Simulation summary

We ran DFT-HSE06 on a two-dimensional crystal of SnTiS2Se2 (remark: doubtful: this k-mesh is coarse for a metal) and found that its work function is 6.22 eV.
We ran DFT-r2SCAN on Sc2LuAlO6 (space group R3) and found that its calculated smallest direct gap is 5.096 eV.